Formula; Method; Remark; Calculated energy gap of the bottom layer [eV]; Calculated energy gap of the top layer [eV]
SnS/HfSe3 bilayer; HSE06 with r2SCAN's spin-orbit shift; unreliable, as it has next to no gap; 1.05; 2.13
InOCl on PtSSe; HSE06 with r2SCAN's spin-orbit shift; -; 2.11; 4.25
BiOCl/GeS bilayer; HSE06 with r2SCAN's spin-orbit shift; -; 2.38; 3.51
ZrSe2/GaTe bilayer; HSE06 with r2SCAN's spin-orbit shift; -; 2.11; 1.08
GeI2/ZrS2 bilayer; HSE06 with r2SCAN's spin-orbit shift; -; 1.98; 2.66
WTeS/MoxW1−xS2 (x = 0.75) bilayer; HSE06 with r2SCAN's spin-orbit shift; -; 2.06; 1.65
MoTeSe/MoS2 bilayer; HSE06 with r2SCAN's spin-orbit shift; -; 2.07; 1.59
PtSSe/ZrSSe bilayer; HSE06 with r2SCAN's spin-orbit shift; -; 1.38; 2.11
HfSSe/HfS2 bilayer; HSE06 with r2SCAN's spin-orbit shift; -; 2.01; 1.41
LaOI/BiITe bilayer; HSE06 with r2SCAN's spin-orbit shift; -; 1.17; 4.50
BN/Bi2Se3 bilayer; HSE06 with r2SCAN's spin-orbit shift; -; 0.915; 5.65
SnS2/GaS bilayer; HSE06 with r2SCAN's spin-orbit shift; -; 3.30; 2.46